First-principles data

Compound & Case & Theory & Remark & Result \\
\hline
W(110), with half a layer of O in threefold hollows (2×1) & surface W atom (bonded to O and 10 W, and to 2 O of the adsorbate; 1.1 Å below the adsorbate-free surface's top heavy atom) beside reacted RuO4 (split into O2Ru (on W) and 2 × O (on W)), coverage 0.88 per nm² & r²SCAN ΔSCF on r²SCAN+rVV10 geometries & its lab check passed, but had no case like this; other products may be lower & W 4f7/2 core-level binding energy (CLBE, Fermi-level reference, aligned to one measured peak) 31.95 eV; W 4f7/2 chemical shift referenced to the substrate's own W 4f7/2 line 0.56 eV; W 4f7/2 XPS shift due to initial-state effects, measured from the substrate's own peak 0.67 eV; W 4f7/2 core-level shift from the substrate line (final-state part only) -0.11 eV \\
(101) face of alpha-cristobalite SiO$_{2}$ carrying 4.9 hydroxyls per square nanometre as single silanols & W atom (in F4H3N2W; bonded to 4 F and 2 N, and to O of the surface) of the adsorbed product of the step O-WF5* + N2H4 → O-WF4(NHNH2)* + HF (earlier: WF6 binds at O-H and loses F as HF), coverage = 0.61/nm2 & PBEsol ΔSCF on r²SCAN+rVV10 geometries & its lab check passed, but had no case like this; its calibration, in a metal, may not carry over; the product may have lower forms; less sure, as electrons probably drifted into a level that the hole pulls down; functionals disagree widely; less sure for a transition metal in a compound & BE(W 4f7/2) relative to E$_{vac}$ of the surface prior to adsorption (single-line experimental calibration) 41.95 eV \\